First-principles data

1. Ta2Te3 (space group C2/m, no. 12): r2SCAN current spin polarization (I_maj − I_min)/(I_maj + I_min) 0.00 %, smallest principal plasma frequency 1.37 eV, maximum plasma frequency (r2SCAN) 2.06 eV, product of bulk resistivity and electron mean free path 45.1 10⁻¹⁶ Ω m², ρλ figure of merit along the optimum axis 33.2 10⁻¹⁶ Ω m², ρ0λ along the worst transport axis 68.1 10⁻¹⁶ Ω m²
2. K2SnNb3O8F (space group Cm): r2SCAN current spin polarization (I_maj − I_min)/(I_maj + I_min) 0.00 %, smallest principal plasma frequency 3.17 eV, highest Drude plasma frequency along any direction 3.40 eV, product of bulk resistivity and electron mean free path 22.2 10⁻¹⁶ Ω m², ρλ figure of merit along the optimum axis 21.4 10⁻¹⁶ Ω m², ρ0λ along the worst transport axis 22.9 10⁻¹⁶ Ω m²
3. Sc4Mo3 (space group R-3, no. 148): r2SCAN current spin polarization (I_maj − I_min)/(I_maj + I_min) 0.00 %, smallest principal plasma frequency 1.48 eV, highest Drude plasma frequency along any direction 1.72 eV, product of bulk resistivity and electron mean free path 35.4 10⁻¹⁶ Ω m², ρλ figure of merit along the optimum axis 30.8 10⁻¹⁶ Ω m², ρ0λ along the worst transport axis 38.2 10⁻¹⁶ Ω m²
4. Ge5AsTe4 (space group I4/mmm): r2SCAN+rVV10 current spin polarization (I_maj − I_min)/(I_maj + I_min) 0.00 %, RMS Fermi velocity vF,rms 7.23 10⁵ m/s, smallest principal plasma frequency 2.26 eV, product of bulk resistivity and electron mean free path 17.5 10⁻¹⁶ Ω m², ρλ figure of merit along the optimum axis 12.8 10⁻¹⁶ Ω m², ρ0λ along the worst transport axis 62.2 10⁻¹⁶ Ω m²